Simulation summary

| crystal | space group | functional | remark | result |
|---|---|---|---|---|
| Ag4Hg | Immm | r2SCAN | without LO-TO splitting | maximum zone-center phonon frequency (no LO-TO splitting) 144 1/cm |
| N4Y3Zr | Cmmm | PBEsol | - | ΔHf -1.89 eV/atom |
| Be2STe | I-42d | r2SCAN | without LO-TO splitting | maximum zone-center phonon frequency (no LO-TO splitting) 590 1/cm |
| OSc2 | Fddd | HSE06 | - | electronic density of states near the Fermi level (within about 0.4 eV) 0.381 states/eV per atom |